{"compound": "Se vacancy near the interface of amorphous HfO2 on monolayer WSe2", "system": "1.6 Å into the monolayer WSe2 from interface 1", "method": "TASK", "remark": "one site in one model; one charge is only metastable; the same calculation in HSE06 missed its lab check", "transition level above valence band of monolayer WSe2 (-1/-2) [eV]": 1.68}